First-principles data

| crystal | symmetry | case | functional | atomic volume [Å³ per atom] |
|---|---|---|---|---|
| tetragonal CdSiN<sub>2</sub> | I-42d, No. 122 | +1.2% biaxial strain in the (001) plane | HSE06 hybrid DFT | 11.8 |
| tetragonal ordered In<sub>0.2</sub>Ga<sub>0.4</sub>Al<sub>0.4</sub>P | I-4m2, No. 119 | -3% biaxial strain in the (001) plane | GGA-PBEsol | 20.6 |